Task: estimate the transition-state theory on optB88-vdW//r2SCAN+rVV10 (no better than guessing on published processes) result for the initial uptake of bis(ethylbenzene)molybdenum after the inhibitor ethanol (100 Pa; a layer with a one-molecule gap in each cell wherever it stays) on clean Mo(110) vs. amorphous SiO2 with 4.1 OH/nm² (precursor gas at 10 Pa) (remark: r2SCAN+rVV10 missed its lab check on sticking probabilities; first steps on ideal surfaces, not a film's selectivity; one patch of a glass that a learned potential made; the limits are for a further step that takes 1 s or no time; the slab has a lower form; this approach missed its lab check on selectivity; uptake on Mo(110) is rough; uptake on SiO2 is rough).
Answer: lower limit of log10 of the uptake rate on Mo(110) over that on SiO2 (150 °C) -7.0, lower limit of log10 of the uptake rate on Mo(110) over that on SiO2 (250 °C) -4.9, lower limit of log10 of the uptake rate on Mo(110) over that on SiO2 (350 °C) -4.1, upper limit of log10 of the uptake rate on Mo(110) over that on SiO2 (150 °C) -3.9, upper limit of log10 of the uptake rate on Mo(110) over that on SiO2 (250 °C) -0.6 and upper limit of log10 of the uptake rate on Mo(110) over that on SiO2 (350 °C) 1.7